Simulation summary

1. amorphous SiO2 with 4.1 OH per nm², reaction O-H* + RuCp2 → O-Ru(C5H5)* + CpH (RuCp2 = bis(cyclopentadienyl)ruthenium), 1.45 nm² cell, gas at 10 Pa: transition-state theory on HSE06-D3(BJ)//r²SCAN+rVV10 (remark: not checked against measurements; includes a surface proton's move; one patch of a glass that a learned potential made; the reference surface relaxed to a lower form; the slab has a lower form) Arrhenius activation energy of desorption of the gaseous product (250 °C) 0.81 eV, log10 of the rate constant of desorption of the gaseous product in s⁻¹ (250 °C) 10.2
2. Hf(OEt)4 adsorbed on TiN(111), with a full layer of NH in the places of the next N, coverage 0.68 per nm², intact: rev-vdW-DF2 (remark: not checked against measurements; an idealized termination; counts from the monomer, though the vapour can be largely dimers) adsorption energy (negative if bound) -1.03 eV
3. 4H-silicon carbide (P6₃mc, no. 186), point defect Ni_{Si}, 4H polytype, charge -1, spin 3/2, on the hexagonal site of Si, about C3v symmetry, nucleus: C with 4 Si at 1.88 to 1.89 Å, 4.75 Å from the atom with the most spin, mean of 3 alike: HSE06 hybrid DFT isotropic ¹³C hyperfine coupling a 3.39 MHz, axial ¹³C hyperfine coupling b (A∥ = a + 2b) 0.69 MHz, net spin on the atom (in its Voronoi cell) 0.016 electrons, net s spin on the atom (in its PAW sphere) 0.002 electrons, net p spin on the atom (in its PAW sphere) 0.009 electrons
4. Si₄₂C₁₀O₆₄ model of amorphous silicon oxycarbide containing 9 at.% carbon and no hydrogen, one He atom: transition-state theory on r²SCAN+rVV10 (remark: not checked against measurements; the glass is a bond-switching model; uncertain by an order of magnitude or more; a real film may be far more permeable; in some cells the top is approximate, as no saddle converged) log10 of the permeability in mol/(m s Pa) (dilute gas, 25 °C, median over 5 cells) -15.2, log10 of the permeability in mol/(m s Pa) (dilute gas, 200 °C, median over 5 cells) -14.3, log10 of the permeability in mol/(m s Pa) (dilute gas, 400 °C, median over 5 cells) -13.9, log10 of the permeability in mol/(m s Pa) (dilute gas, 900 °C, median over 5 cells) -13.4
5. free-standing (1̄11) slab of monoclinic (P21/c) ZrO₂ with 5 cation layers, with 3 NH3 taken up on each face per 44 Å² cell: r²SCAN on r²SCAN+rVV10 geometries (remark: not checked against measurements) surface energy (mean of both faces, relative to the crystal and free NH3 at 0 K) 0.24 J/m², energy relative to the bulk monoclinic (P21/c) phase and free NH3 at 0 K 65.8 meV per cation, energy change from the bare film (per NH3 taken up, negative if favorable) -0.833 eV
6. InGaZnO₄ in a low-density amorphous state at 4.75 g/cm³, Ga atom (bonded to 4 O; 2.39 Å from the defect) at interstitial H (charge -1; as a hydroxyl; nearest metals Ga at 2.4 Å, In at 2.5 Å, In at 2.6 Å, In at 2.8 Å and Ga at 3.0 Å): r2SCAN meta-GGA (remark: such values missed their lab check; a learned potential made the glass; it may ionize in a larger cell; metals trap two of the electrons, and in HSE06 such forms are almost never as stable as charge +1; the sign means little, as η is near 1) quadrupole coupling C_Q of ⁷¹Ga -12.2 MHz, field-gradient asymmetry η 0.99
7. gas-phase ion-pair formation e⁻ + MoO2Cl(OtBu) → MoO2Cl⁻ + OtBu⁺ (rearranged) + e⁻: ωB97M-V//ωB97X-D3(BJ) (remark: not checked against measurements; a ground state's spin is unsure) thermochemical threshold energy at 0 K 7.52 eV
8. wurtzite AlN (P63mc), vacancy of N, charge +2, spin 1/2, about C3v symmetry, nucleus: Al with 3 N at 1.82 Å, 3.66 Å from the atom with the most spin: PBEsol on HSE06 geometries quadrupole coupling eQVzz/h of ²⁷Al 27.1 MHz, net spin on the atom (in its Voronoi cell) 0.074 electrons
9. β-gallium oxide (C2/m, no. 12), Va_{O}–Va_{O}, on the O site with 3 Ga neighbours at a mean 1.91 Å and the O site with 3 Ga neighbours at a mean 1.87 Å, net spin 0 μB at charge +2 and 1 μB at charge +1: DD-r²SCAN (remark: one charge is never the lowest (negative U); such values missed their lab check) relaxation energy (charge +2, from the geometry of charge +1) 1.32 eV, Huang Rhys factor (charge +2, from the geometry of charge +1) 60, effective phonon energy (charge +2, along the +2/+1 configuration coordinate) 18 meV, effective phonon energy (charge +1, along the +2/+1 configuration coordinate) 20 meV
10. gaseous tetrakis(ethylmethylamido)zirconium (Zr(NEtMe)4), C atom (bonded to 3 H and N; one of 4 alike), isolated molecule: r²SCAN+rVV10 bond length C-H 1.10 Å, bond length C-N 1.45 Å
11. α-gallium nitride, F_{N}–As_{N}, charge 0, atom: As with 4 Ga at 2.27 to 2.33 Å, part of the defect: r²SCAN ΔSCF (remark: such values missed their lab check) core-level As 3d binding-energy shift (relative to As on Ga's site at charge +2) -5.04 eV, initial-state part of the As 3d shift (relative to As on Ga's site at charge +2) -5.04 eV, final-state (screening) part of the As 3d shift (relative to As on Ga's site at charge +2) 0.00 eV
12. amorphous InGaZnO_x (In/Ga/Zn molar ratio 1/1/4), O atom (neighbours Ga at 1.87 Å (which has 4 O), Ga at 1.92 Å (4 O), Zn at 2.01 Å (4 O); 2.68 Å from the defect) at an O vacancy (charge +1; the missing O was bonded to 1 In, 1 Ga and 2 Zn; nearest metals Ga at 1.8 Å, Zn at 2.2 Å, In at 2.5 Å, Zn at 2.6 Å and Zn at 3.2 Å): r2SCAN meta-GGA (remark: not checked against measurements; a learned potential made the glass; this form is never the stable one in HSE06) isotropic ¹⁷O hyperfine coupling -122 MHz, principal ¹⁷O hyperfine value (smallest in size) -110 MHz, principal ¹⁷O hyperfine value (middle in size) -110 MHz, principal ¹⁷O hyperfine value (largest in size) -147 MHz
13. the gas-phase reaction Rh(hfac)(C2H4)2 → Rh(C2H4)2 + hfac, hfac: hexafluoroacetylacetonato: a collision-limit estimate on r²SCAN-D4//PBE0-D3(BJ) (remark: not checked against measurements) log10 of an upper bound on the high-pressure rate constant in s⁻¹ (200 °C) -23.7, log10 of an upper bound on the high-pressure rate constant in s⁻¹ (300 °C) -15.8, log10 of an upper bound on the high-pressure rate constant in s⁻¹ (400 °C) -10.2
14. P21/c ZrO₂ with 9.38% of the cations replaced by Ca, charge-balanced by O vacancies at 4.69% site concentration, stress-free, one quasi-random Zr29Ca3O61 cell: r²SCAN+rVV10 (remark: not checked against measurements) shortest edge of the pseudocubic cell 5.177 Å, middle edge of the pseudocubic cell 5.202 Å, longest edge of the pseudocubic cell 5.331 Å
15. the gas-phase dissociative ionization e⁻ + TaCl4(NEtMe) → TaCl3(NEtMe) + Cl⁺ + 2 e⁻: PBE0-D3(BJ)//ωB97X-D3(BJ) (remark: not checked against measurements) thermochemical threshold energy at 0 K 16.74 eV
16. Sn_Ta substitutional defect in amorphous Ta₇₅Si₂₅, mean over sites: r2SCAN meta-GGA (remark: not checked against measurements; a learned potential made the glass) substitution energy (against bulk Sn and bulk Ta) 1.16 eV